First-principles data

Formula; Space group; Functional; Result
ordered GaTe0.5S0.5; P6_3mc, no. 186; MACE-MPA-0+D3(BJ) (machine-learned potential); lowest zone-center optical phonon frequency (negative if imaginary) 21.66 1/cm
Au2CuSbSe4; I-42m, no. 121; PBEsol; Θ_D (elastic) 145.4 K